r2SCAN gives a Ga atom (bonded to 4 O; 3.98 Å from the defect) at interstitial H (charge +1; as a hydroxyl; nearest metals Ga at 2.2 Å, Ga at 2.3 Å, Ga at 2.6 Å, Ga at 2.8 Å and Ga at 3.4 Å) in amorphous Ga-Zn oxide (Ga:Zn = 2:1) (remark: such values missed their lab check; a learned potential made the glass) a nuclear quadrupole coupling constant C_Q of ⁷¹Ga of -10.6 MHz and an asymmetry parameter η of the electric field gradient tensor of 0.87.
HSE06 gives the Hf_{In}–Oᵢ complex in monoclinic IGZO (InGaZnO₄) (space group No. 10) (Ga and Zn ordered in rows, charge +2, spin 1/2, on the In site with 6 O at a mean 2.19 Å, about Cs symmetry, nucleus: In with 6 O at 2.16 to 2.24 Å, 4.76 Å from the atom with the most spin) (remark: the isotropic part lacks core polarization) a Fermi contact hyperfine parameter a of ¹¹⁵In of -7.39 MHz and an anisotropic ¹¹⁵In hyperfine interaction constant b (A∥ = a + 2b) of 0.17 MHz.
BEEF-vdW + harmonic transition-state theory on rescaled rev-vdW-DF2 geometries and vibrations predicts that near-surface outward diffusion of atomic N in the Si-terminated NiSi₂(111) slab (2.0 × 10¹⁴ N atoms/cm², migration from the most favorable site 2.58–5.16 Å deep to the most favorable one no deeper than 2.58 Å) (remark: not checked against measurements; a whole plane shifted sideways, so it may depend on the slab's size; a lower minimum on the inner side makes the barrier from there higher) has a log₁₀(k/s⁻¹) at 200 °C of 8.7, a log₁₀(k/s⁻¹) at 300 °C of 9.4 and a log₁₀(k/s⁻¹) at 400 °C of 10.0.
r2SCAN ΔSCF on r2SCAN+rVV10 geometries gives a C atom (bonded to 3 H and N; one of 6 alike) of intact adsorbed HfCp(NMe2)3 on dried non-crystalline SiO₂ with strained, surface-exposed Si and free OH at an areal density of 1.4 nm⁻² (adsorbed at a surface density of 0.69 × 10¹⁴ per cm²) (remark: not checked against measurements; one small patch, and a learned potential made the glass; the surface is metastable, as it has a lower form; partly dissociated, with a bond stretched by over 18%) a carbon 1s binding energy relative to that of C bonded to 3 H and one N in cyclopentadienyl tris(dimethylamino)hafnium vapour of 0.84 eV, a C 1s core-level shift in the initial-state approximation, referenced to C bonded to 3 H and N in gaseous tris(dimethylamido)cyclopentadienylhafnium of 1.47 eV and a final-state (relaxation) contribution to the C 1s binding-energy shift vs C bound to 3 H and one N in gaseous CpHf(NMe2)3 of -0.63 eV.
ωB97X-D3(BJ) gives an intermediate in the gas-phase ligand-exchange reaction TiI₄ + AlH₃ → TiHI₃ + AlH₂I (in the singlet state, with the new bonds and those yet to be cleaved) a r_Al–I (bond formed during the reaction) of 2.51 angstrom and a Mayer bond order (MBO) of the Al–I bond created during the reaction of 0.90.
r2SCAN + transition-state theory gives interstitial H in amorphous Ga-Zn oxide (Ga:Zn = 1:5) (150-atom sample no. 3) (remark: a learned potential made the glass; the activation energy is too high, to judge by measurements) a trap-limited defect diffusivity at 100 °C as log10(D in cm²/s), EF at the CBM, trapping in charge state -1 of -13.4, a trap-limited defect diffusivity at 200 °C as log10(D in cm²/s), EF at the CBM, trapping in charge state -1 of -10.9, a trap-limited defect diffusivity at 300 °C as log10(D in cm²/s), EF at the CBM, trapping in charge state -1 of -9.4 and a trap-limited defect diffusivity at 400 °C as log10(D in cm²/s), EF at the CBM, trapping in charge state -1 of -8.4.
LDA on r2SCAN+rVV10 geometries gives a freestanding (101)-oriented tetragonal Hf₀.₅Zr₀.₅O₂ (P42/nmc) thin film with a thickness of 5 cation layers (4 peroxo-type O adatom(s) per 45 Å² surface cell on each side, layer-by-layer Hf/Zr ordering, indices of the 3.6 × 3.6 × 5.2 Å bulk cell) (remark: not checked against measurements; it may have no barrier to the lower form; only metastable) an E_surf (mean of both faces, relative to the crystal and free O2 at 0 K) of 1.62 J/m², a relative energy (references: bulk monoclinic P21/c and free O₂, 0 K) of 539.4 meV per cation, an adsorption energy per O atom as peroxide, relative to the bare film and O₂ (negative if favorable) of 0.121 eV and an absolute electrostatic potential energy difference between the vacuum regions on either side of the slab of 0.42 eV.
ωB97X-D3(BJ) predicts that gaseous Pt(cod)⁻ (doublet, anion of: (1,5-cyclooctadiene)platinum) has a minimum center–ligand bond length r(Pt–C) of 2.060 angstrom and a longest Pt(center)–C(ligand) distance of 4.397 angstrom.
ωB97M-V/SMD//B3LYP-D4 predicts that the aqueous-phase reaction of HF, aided by H₃O⁺, with the silicon nitride model compound Si(NHSiH₃)(NH₂)₂-NH₂ to break the Si–N bond (3 extra explicit H2O, [preassociated etchant] = 1 M, associative mechanism) (remark: this method missed its lab check) has an electronic energy of INT3 (adduct) relative to the separated reactants of -194.5 kJ mol⁻¹, an electronic energy of the fourth transition state relative to the separated reactants (Si-F forms) of -165.7 kJ/mol, a ΔE(INT4, adduct) vs. separated reactants of -249.1 kJ mol⁻¹, an electronic energy of the fifth saddle point (breaking of the silicon–nitrogen bond) measured from the separated-reactant limit of -206.5 kJ mol⁻¹ and an Eel(product complex) − Eel(separated reactants) of -239.0 kJ mol⁻¹.
LDA gives rutile-structured TiO₂ with 1 lanthanum substituted for titanium and 1 interstitially incorporated hydrogen per 16 formula units (energetically most favorable arrangement found, stress-free (P1), referred to the ideal rutile cell with a ≤ b) (remark: the same calculation in r2SCAN+rVV10 missed its lab check; the rutile cell is partly reconstructed; the rutile cell can't hold a distortion that may lower it; the cell is polar, so this may be a frozen ferroelectric's response; undoped rutile TiO2 comes out much too soft) an a-axis soft-mode frequency of 120 cm^-1, a soft phonon frequency for polarization along b of 52 cm^-1, a frequency of the soft mode polarized along c of 84 cm^-1, a soft-mode share of the a-axis lattice permittivity of 0.15, a soft-mode share of the b-axis lattice permittivity of 0.21 and a soft-mode share of the c-axis lattice permittivity of 0.19.
HSE06 ΔSCF on r2SCAN+rVV10 geometries gives a surface S atom (bonded to 2 H and Zn; donating 2 H bonds to S; 0.1 Å below the surface's top heavy atom; one of 4 alike) of zinc-blende ZnS(110), with one H2S for each top Zn, a third of them split into SH and H (remark: its lab check passed, but had no case like this; the surface is metastable, as it has a lower form) a S 2p3/2 binding energy (referenced to the vacuum level, calibrated to one measured line) of 168.55 eV and a S 2p3/2 binding energy shift relative to the substrate peak of 2.19 eV.
r2SCAN+rVV10 predicts that MoOF4 adsorbed on a full inhibitor layer of acetylacetone (enol) (bound by Hacac → C5H7O2* + ½ H2; 3.4 per nm²) on bare TiN(100) (1.78 nm² cell) (remark: not checked against measurements; its electronic state is in doubt; the adsorbed precursor is ionized, so this holds only at about one per cell) has a molecular adsorption energy (negative if bound) of -1.86 eV.
PBE0-D3(BJ)//ωB97X-D3(BJ) predicts that the dissociation of PtBr₄ into PtBr₃ and Br in the gas phase (remark: not checked against measurements; a ground state's spin is unsure) has a bond dissociation energy at 0 K of 1.67 eV.
rev-vdW-DF2 gives the dissociation of adsorbed CF₂C(O)CHC(CF₂)O into adsorbed CF₂C(O)CHC(CF)O and F on Cu(111) a C–F distance in the transition state, breaking bond of 2.38 angstrom, a magnitude of the imaginary frequency at the transition state in the rigid-slab approximation of 111 cm^-1, a net atomic Bader charges summed over the adsorbate in the transition state of -1.67 e and a zero-point energy correction to the forward activation energy of -0.07 eV.
RPBE predicts that an Oᵢ center in cubic osmium monosilicide (OsSi) (space group No. 221) (remark: not checked against measurements) has a ΔEf relative to the most stable O site (Os-rich limit set by E_f = 0 for a native defect) of 0.96 eV, a ΔEf relative to the most stable O site (Si-rich limit set by E_f = 0 for a native defect) of 2.72 eV and an E_f − E_f,min for O sites at mid-range chemical potentials of 1.78 eV.
r2SCAN predicts that a missing Al atom in the fcc Al(111) surface (ideal bulk-truncated surface) (remark: not checked against measurements) has a ν_HTST of 8.3 THz and an abs(ν_imag) at the saddle point of 3.1 THz.
binary-encounter-Bethe (BEB) theory on Hartree-Fock orbitals with an ωB97M-V threshold gives gaseous RuF6 (name: ruthenium hexafluoride) (remark: not checked against measurements; its ionization threshold is unsure; Hartree-Fock's electronic state may differ from DFT's) a total electron-impact ionization cross section at 15 eV of 0.0407 Å², a total electron-impact ionization cross section at 20 eV of 0.371 Å², a total electron-impact ionization cross section at 30 eV of 2.78 Å², a total electron-impact ionization cross section at 50 eV of 6.01 Å², a total electron-impact ionization cross section at 70 eV of 7.58 Å² and a total electron-impact ionization cross section at 100 eV of 8.52 Å².
HSE06-D3(BJ)//r2SCAN+rVV10 predicts that the reaction Zn(acac)* + F* → Zn vacancy + ZnF(acac)(g) at a top Zn atom (originally bonded to 5 F) on ZnF₂ surface with (110) orientation (A = 1.65 nm² per surface cell) (remark: not checked against measurements) has an energy required for desorption of the etch product of 3.46 eV.
r2SCAN+rVV10 with HSE06 band edges gives Y on As's site in As2Se3 (space group C2/m) (on the 4i site with 6 Se neighbours at a mean 2.68 Å, with the pure elements as reservoirs) (remark: not checked against measurements) a formation energy (EF = Eg/2) of -4.79 eV and a q minimizing the formation energy E_f(q) at EF = Eg/2 above the VBM of 0.00 e.
TASK on r2SCAN geometries predicts that B-doped Si (Fd-3m, 3.12 at.% substitutional B, 1.5×10²¹ cm⁻³) (neutral dopants in a periodic supercell, undoped r2SCAN lattice parameters, without SOC) (remark: the same calculation in HSE06 missed its lab check) has a calculated bandgap shift upon doping, measured between the host-like band edges of -0.023 eV.
LAK on r2SCAN geometries gives an O atom (bonded to 1 In, 1 Ga and 1 Zn; 2.55 Å from the defect) at interstitial H (charge -1; as H on metal; nearest metals Ga at 1.6 Å, Ga at 2.4 Å, In at 2.4 Å, Zn at 2.5 Å and Zn at 3.2 Å) in amorphous indium gallium zinc oxide with an atomic ratio of In:Ga:Zn = 1:1:2 (remark: such values missed their lab check; a learned potential made the glass; usually not the lowest form at this charge; the sign means little, as η is near 1) a ¹⁷O quadrupolar coupling constant C_Q of -4.78 MHz.
r2SCAN+rVV10 predicts that one HF molecule in SiCO glass without hydrogen (carbon content 9 at.%, represented by Si₄₂C₁₀O₆₄) (transition state for passage through the bottleneck of one cell (ring of 13 Si, 1 C and 12 O), centred 2.87 Å from the nearest atom of the undeformed glass, tightest contact H to O at 2.29 Å) (remark: the glass is a bond-switching model; for the intact gas, which may also react with the glass; a lower path may be missing) has a harmonic vibrational frequency of the guest's highest mode with the glass atoms frozen of 3980 cm^-1, a 2nd highest harmonic eigenfrequency of the guest with the glass immobilised of 380 cm^-1, a 3rd highest harmonic frequency of the guest (host atoms fixed) of 130 cm^-1, an ω_harm of the guest (4th highest mode, fixed host) of 90 cm^-1 and an ω_harm of the guest (5th highest mode, fixed host) of 70 cm^-1.
HSE06 gives interstitial H near the interface of Al2O3 on As-terminated In0.5Ga0.5As(001) (defect 1.6 Å deep in In₀.₅Ga₀.₅As from its bottom As-terminated (001) face (interface 2, with Al₂O₃), +1 state bonded to 1 As, -1 state to 1 As) (remark: one site in one model; its depth differs with its charge; this method missed its lab check) a U_eff = E(q+1) + E(q−1) − 2E(q) at q = 0 of -0.14 eV.
rev-vdW-DF2 predicts that TaBr adsorbed on the Si-terminated TaSi₂(10-12) surface (remark: this method missed its lab check) has a formation energy w.r.t. Ta(s) + HBr(g) + H₂(g) of -1.74 eV.
optB88-vdW//rev-vdW-DF2 predicts that the elementary step SiCl₃I* + * → SiCl₃* + I* on NbSi₂(10-12) with Si termination (remark: not checked against measurements) has a reaction energy for separately adsorbed reactants and products of -1.34 eV.
HSE06 (relaxed in HSE06) gives F interstitial defect in amorphous In₂O₃ (at a site where it rests at charge -1 as a fluoride ion, with F bonded to In at 2.24 Å, In at 2.40 Å, In at 2.41 Å, In at 2.58 Å, Fermi level at the conduction band minimum, against ½F2) (remark: a learned potential made the glass; not checked against measurements; one site in one model) a ΔEf (charge -1) of -3.32 eV.
r2SCAN+rVV10 gives a C atom (in C8H13Pt; bonded to 3 H and Pt) of the adsorbed product of the step Pt(MeCp)Me3 → Pt(MeCp)Me2* + Me* on clean (110) surface of molybdenum (adsorbed at a surface density of 0.89 × 10¹⁴ per cm²) (remark: the product may have lower forms) a smallest bond length d(C–H) of 1.09 angstrom, a longest C–H bond length of 1.10 angstrom, a r(C-Pt) of 2.11 angstrom and a height along the surface normal, measured from the adsorbate-free slab's topmost heavy atom of 4.2 angstrom.
PBEsol + Landauer transport predicts that an C atom in an interstitial site of the asymmetric 86° (8 -9 1 5)/(4 -3 -1 -15) GB in hcp Ru (site ranked 44 of 84 by stability with a machine-learned interatomic potential (1 = most stable), 0.97 solute atoms/nm²) (remark: the same calculation in r2SCAN missed its lab check on pure metals' clean boundaries) has a solute-induced increase in specific grain boundary resistance of 0.027 fΩ m², a specific resistance (resistance × area) of 0.842 fΩ m², an average electron reflection coefficient, incident from the (8 -9 1 5) grain of 55.0 %, an average electron reflection coefficient, incident from the (4 -3 -1 -15) grain of 60.8 % and a Landauer conductance per unit area of 0.6872 ×10¹⁵ S/m².
RPBE//rev-vdW-DF2 gives the NH₃ adsorbate on Rh(211) (remark: the same calculation in rev-vdW-DF2 missed its lab check) an adsorbate binding energy (negative = attractive) of -0.71 eV.
r2SCAN gives an O atom (bonded to 4 In; 3.41 Å from the defect) at an O vacancy holding two H (charge +2; as one H on metal and a hydroxyl; the missing O was bonded to 2 In, 1 Ga and 1 Zn; nearest metals Zn at 1.9 Å, In at 2.2 Å, Ga at 2.4 Å, In at 2.6 Å and Zn at 3.2 Å) in amorphous indium gallium zinc oxide with an atomic ratio of In:Ga:Zn = 2:1:2 (remark: such values missed their lab check; a learned potential made the glass) a ¹⁷O quadrupolar coupling constant C_Q of -0.70 MHz and an asymmetry parameter η of the electric field gradient tensor of 0.35.
ωB97M-V//ωB97X-D3(BJ) gives gaseous WF4 (name: tungsten tetrafluoride) a ΔE(singlet → triplet) excluding zero-point energy of 0.58 eV.
scalar-relativistic r2SCAN predicts that a two-atom system of uncharged Sc and In in free space (zero of energy at infinitely separated atoms, lowest electronic state obtained) (remark: not checked against measurements) has an interaction energy ΔE_int at 0.7 Å of 583.4 eV, an interaction energy ΔE_int at 0.8 Å of 353.3 eV, an interaction energy ΔE_int at 0.9 Å of 225.2 eV, an interaction energy ΔE_int at 1 Å of 149.0 eV, an interaction energy ΔE_int at 1.1 Å of 100.6 eV and an interaction energy ΔE_int at 1.2 Å of 68.57 eV.